Simulation summary

Substitutional O on the N site (O_N) (site 1 of 2) in C2Hf5N3 (C2/m, monoclinic) (1 in 9) was studied in r2SCAN (remark: doubtful: it includes the strain energy of another functional's geometry), where its substitution energy equals -1.30 eV.

Within MACE-MPA-0 (machine-learned potential), substitutional Nb on the Zr site (Nb_Zr) in Ni4ZnZr (F-43m, cubic) (1 in 4) is found to have a substitution energy of 1.00 eV.

As substituting for Se (site 3 of 4) in Hf2ZrS2Se4 (P3m1) (1 in 16) was studied in LDA (remark: doubtful: it includes the strain energy of another functional's geometry), where its substitution energy equals 1.90 eV.

Within PBEsol, Zn replacing B in boron antimonide (BSb) (F-43m) (1 in 27) is found to have a substitution energy of 0.71 eV.

Within PBE+D3(BJ), substitutional Te on the Se site (Te_Se) (next to 2 Sn and 1 Zr) in Se4SnZr (P2/m, monoclinic) (1 in 16) is found to have a substitution energy of 0.50 eV.

Substitutional K on the Ba site (K_Ba) (site 1 of 3) in Ba3CdF8 (Pm, monoclinic) (1 in 6) was studied in SevenNet-l3i5 (machine-learned potential), where its substitution energy equals 5.17 eV.

Within PBEsol, Cl substituting for Se (6-fold site) in a sheet of LiSbSe2 (1 in 16) (remark: doubtful) is found to have a substitution energy of -0.69 eV.

Within LDA, substitutional O on the B site (O_B) in AlB2-type B2V (1 in 16) (remark: doubtful: it includes the strain energy of another functional's geometry) is found to have a substitution energy of 1.91 eV.

Within PET-OMat-S (machine-learned potential), substitutional Ti on the Nb site (Ti_Nb) in C15 Cr2Nb (1 in 8) is found to have a substitution energy of -0.41 eV.

Within r2SCAN, Al substituting for Ge in α-GeTe (R3m) (1 in 16) (remark: doubtful: it includes the strain energy of another functional's geometry) is found to have a substitution energy of -0.17 eV.

Substitutional S on the Ge site (S_Ge) (site 5 of 5) in ordered Si0.5Ge0.5 (Cm, monoclinic) (1 in 15) was studied in PBEsol, where its substitution energy equals 1.24 eV.

Within PBE, substitutional Hg on the Al site (Hg_Al) (site 2 of 2) in Al5Ga2InN8 (P-42m, tetragonal) (1 in 10) is found to have a substitution energy of 6.96 eV.

Within PET-OMat-S (machine-learned potential), substitutional Sn on the Sc site (Sn_Sc) (site 1 of 2) in ordered Sc0.5Al0.5N (P-3m1, trigonal) (1 in 12) is found to have a substitution energy of 5.31 eV.

Within LDA, substitutional Cd on the In site (Cd_In) in F4InNa (R-3m, rhombohedral) (1 in 4) (remark: doubtful: it includes the strain energy of another functional's geometry) is found to have a substitution energy of 3.93 eV.

Within r2SCAN+rVV10, B substituting for Ge in ScGaGeSiO7 (P1) (1 in 4) is found to have a substitution energy of 0.49 eV.

Substitutional Br on the S site (Br_S) in zinc-blende HgS (1 in 16) was studied in PBEsol, where its substitution energy equals -0.30 eV.